r²SCAN+rVV10 gives CsCl-type TlI [Pm-3m] (remark: without LO-TO splitting) an ω_max(Γ) of 35 cm⁻¹. As measured, it has a zone-centre TO phonon of 52 cm⁻¹ (CsCl type). r2SCAN meta-GGA gives YScAu2Ge2 [P3m1] a mean atomic volume of 19.8 Å³/atom. r²SCAN, from the Fermi surface gives LaCrC2 [Pnma] an average plasma frequency of 1.76 eV. r2SCAN meta-GGA gives dolomite (calcium magnesium dicarbonate) a net magnetization of 0.00 μB per atom. r²SCAN+D4 predicts that 2H-moly disulfide [P6_3/mmc] has an effective mass of electrons of 0.70 m_e. As measured, MoS2 (P63/mmc) has an electron mass of 0.85 m_e (approximate, electron-doped surface layer, density of order 1e13 cm-2, ARPES). r²SCAN, of the electrons alone, at long wavelengths predicts that PbGeBr2Cl2 [Pm] has a refractive index (RI) of 2.113 and a n_max − n_min of 0.179. r²SCAN+rVV10 predicts that BaAgAsSe6 [R3] has a net magnetization of 0.00 μB per atom. optB86b-vdW predicts that MoI2F6 [Fmm2] has a ρ_calc of 4.10 g/cm³, a decomposition energy (negative if stable) of 18 meV atom⁻¹ and a density of states at the Fermi level of 0.40 per eV per atom. r²SCAN+rVV10 gives sodium trifluoroberyllate (NaBeF3) [P2_1] a decomposition energy (negative if stable) of 26 meV atom⁻¹. r²SCAN+rVV10 with independent particles and r²SCAN+rVV10's gap, where absorption reaches 1 per μm gives Zn3BeTe4 [P-43m] (remark: by direct transitions alone, 0.10 eV above the indirect gap) an optical absorption edge taken at α = 1 μm⁻¹ of 2.39 eV. r²SCAN with spin-orbit coupling predicts that La2NiIrC4 [Pmm2] has a r2SCAN average energy separation of spin-split bands at the Fermi level of 42 meV. r2SCAN meta-GGA predicts that RbRhP [P4/nmm] has an intrinsic (phonon-limited) resistivity along the easy transport direction at 300 K of 16.34 μΩ cm, a ρ_max/ρ_min over crystal directions of 16.66, a phonon-limited resistivity at 77 K from the Ziman formula (r2SCAN) of 3.12 μΩ cm, a temperature coefficient of resistivity (TCR) due to electron-phonon scattering at 300 K, calculated with r2SCAN of 0.384 % per K, an electron transport lifetime τtr at 300 K (Drude model, r2SCAN) of 21.8 fs and a r2SCAN plasma frequency of 3.07 eV.